Calculated properties

Calculations on a v_{O} center in Ca2LaNbO6 [R3] (site 9b at 0.07 0.67 0.28, in the growth that favours it most) with r²SCAN with HSE06 band edges (remark: further charges may be stable) yield a formation energy at the VBM for charge state +2 of -5.63 eV, a formation energy at the VBM for charge state +1 of -2.13 eV and a formation energy at the VBM for charge state 0 of 2.07 eV.
Calculations on a Se_{Si} center in Ba2SiSe4 [P2_1/m] (in the growth that favours it most) with r²SCAN+rVV10 with HSE06 band edges (remark: further charges may be stable) yield a formation energy at the VBM for charge state +2 of 0.37 eV, a formation energy at the VBM for charge state +1 of 0.79 eV, a formation energy at the VBM for charge state 0 of 1.22 eV, a formation energy at the VBM for charge state -1 of 2.98 eV, a formation energy at the VBM for charge state -2 of 4.58 eV and a formation energy at the VBM for charge state -3 of 6.87 eV.
Calculations on a vanadium dopant on a Cd site in ordered Hg0.5Cd0.5Se0.5S0.5 [R3m] (in the growth that favours it most) with r²SCAN+rVV10 with HSE06 band edges (remark: further charges may be stable) yield a formation energy at the VBM for charge state +3 of 0.75 eV, a formation energy at the VBM for charge state +2 of 0.64 eV and a formation energy at the VBM for charge state +1 of 0.49 eV.
Calculations on a S_{O} center in SbP5O14 [Pnma] (site 8d at 0.01 0.63 0.16, in the growth that favours it most) with r²SCAN with HSE06 band edges (remark: further charges may be stable) yield a formation energy at the VBM for charge state +2 of -1.64 eV, a formation energy at the VBM for charge state +1 of -1.24 eV and a formation energy at the VBM for charge state 0 of 0.61 eV.